ZrTiAs2TeSe (Imm2) by RPA@r2SCAN => energy relative to the composition-weighted average of ZrTiAs2Te2 and ZrTiAs2Se2 in their Imm2 forms 27.97 meV per atom